First-principles data

r²SCAN+rVV10 run on Zn2SiSe4 (space group I-4, no. 82), (100) slab finished: γ_surf = 0.59 J/m²
r²SCAN+rVV10 run on K2CsP (space group P6_3mc, no. 186), (10-11) slab (remark: may be polar) finished: γ_surf = 0.28 J/m²
r²SCAN run on ZnCdGe2P4 (space group I-4, no. 82), (121) slab finished: γ_surf = 0.82 J/m²
r²SCAN run on Tc2ThSiC (space group Cmcm, no. 63), (130) slab finished: γ_surf = 2.02 J/m²
r²SCAN run on Zn3Zr3N (space group Fd-3m, no. 227), (100) slab finished: γ_surf = 1.96 J/m²
r²SCAN run on IrBi3O7 (space group Cmcm, no. 63), (112) slab finished: γ_surf = 0.61 J/m²
r²SCAN run on Sc2AsTe (space group R-3m, no. 166), (10-14) slab finished: γ_surf = 0.81 J/m²
r²SCAN+rVV10 run on C5H8ON2F4 (space group C2/c, no. 15), (010) slab finished: γ_surf = 0.17 J/m²
r²SCAN+U run on Zn2NiO4 (space group P4122), (001) surface, no spin (remark: may be polar) finished: γ_surf = 1.44 J/m²
r²SCAN run on Al3Ni2Si (space group P-4m2, no. 115), (201) slab, no spin finished: γ_surf = 1.72 J/m²
r²SCAN run on Cd4Sb4AsP3 (space group C2, no. 5), (11-3) slab (remark: may be polar) finished: γ_surf = 0.44 J/m²
r²SCAN run on Fe3ReV6 (space group R-3m, no. 166), (10-17) slab finished: γ_surf = 2.85 J/m²
r²SCAN run on pyrite-type PbO2, (111) slab finished: γ_surf = 0.86 J/m²
r²SCAN run on TaBO4 (space group I41/a), (114) surface finished: γ_surf = 0.66 J/m²
r²SCAN+rVV10 run on HgIn (space group R-3m), (11-20) surface finished: γ_surf = 0.58 J/m²
r²SCAN+rVV10 run on Al2MgSiP4 (space group I-4, no. 82), (100) slab finished: γ_surf = 1.38 J/m²
r²SCAN+rVV10 run on PtNiS2Br2 (space group P-3m1, no. 164), (01-13) slab finished: γ_surf = 0.67 J/m²
r²SCAN run on thortveitite (Sc2Si2O7) (space group C2/m), (20-1) surface finished: γ_surf = 1.12 J/m²
r²SCAN+rVV10 run on In2Ta2CS2 (space group R-3m, no. 166), (0001) slab finished: γ_surf = 0.44 J/m²
r²SCAN run on Al5CoTe3O18 (space group P321, no. 150), (0001) slab, no spin (remark: may be polar) finished: γ_surf = 1.89 J/m²
r²SCAN+rVV10 run on Sn2GaBr5 (space group I4/mcm, no. 140), (114) slab finished: γ_surf = 0.20 J/m²
r²SCAN run on Sn3Ge5Si2O20 (space group Cmm2, no. 35), (110) slab finished: γ_surf = 1.15 J/m²
r²SCAN+rVV10 run on ordered Ag4Br0.5Cl0.5 (space group P4/nmm, no. 129), (001) slab finished: γ_surf = 0.24 J/m²
r²SCAN run on W4Ta5B2 (space group P4/mbm, no. 127), (001) slab finished: γ_surf = 3.36 J/m²